Simulation summary

Ca4MgTe2S3 [Imm2] by HISS (remark: doubtful: the cell and its end members may not have kept one structure) → enthalpy of mixing ΔH$_{mix}$ from the Immm end members Ca$_{4}$MgS$_{5}$ and Ca$_{4}$MgTe$_{5}$ 82.24 meV atom⁻¹